Computed values

With r2SCAN+rVV10//rev-vdW-DF2, we obtain for the MoCl4 + Al → MoCl3 + AlCl reaction with all species adsorbed on Mo(110) (remark: this method puts whole depositions too far uphill) a reaction energy with each species adsorbed separately of 0.60 eV. With optB88-vdW//rev-vdW-DF2, we obtain for the reaction Al(CH3)Cl2* → AlCl2* + CH3* on Ru(0001) (remark: this method puts whole depositions too far uphill; a bond is so stretched that an adsorbate may be little more than its pieces) a reaction energy with each species adsorbed separately of 0.02 eV. With optB88-vdW//rev-vdW-DF2, we obtain for the reaction N2H4* → NH2NH* + H* on Ir(211) (remark: not checked against measurements) a reaction energy with each species adsorbed separately of -0.48 eV. With ωB97M-V//r2SCAN+rVV10, we obtain for the reaction O-[C6H12BO2]* + MoO2Cl2 → O-MoOCl2(O[C6H12BO2])* at a full inhibitor layer of pinacolborane (bound by HBpin + H* → BC6H12O2* + H2; 2.8 per nm²) on a-SiO2 slab with 4.1 surface OH per nm² (1.45 nm² surface unit cell) (remark: not checked against measurements; one patch of a glass that a learned potential made; the reference layer relaxed to a lower form; the slab has a lower form) a ΔE_rxn (separated reactants → adsorbed products) of -0.12 eV. With r2SCAN+rVV10//rev-vdW-DF2, we obtain for the RhCl(CO)2 + O → RhCl(CO) + CO2 reaction with all species adsorbed on Rh(111) (remark: this method puts whole depositions too far uphill; the slab's lower magnetic state isn't used) a reaction energy with each species adsorbed separately of 0.75 eV. With ωB97M-V//r2SCAN+rVV10, we obtain for the reaction H* + H* → H2(g) (recombinative desorption) at neighbouring atoms of two dimers in one row (Si-H and Si-H) on H-covered Si(001)-2×1, strained by −1.5% in its plane (2.29 nm² cell) (remark: not checked against measurements) a reaction energy including product desorption of 2.74 eV, an energy of reaction to the adsorbed products (desorption not included) of 2.69 eV and an energy of desorption of the gaseous product of 0.05 eV. With r2SCAN+rVV10, we obtain for the reaction H2 → H* + H* on W(110) surface covered by half a monolayer of oxygen on triply coordinated sites in a (2×1) pattern (1.13 nm² surface unit cell) (remark: not checked against measurements) a ΔE_rxn (separated reactants → adsorbed products) of -1.09 eV.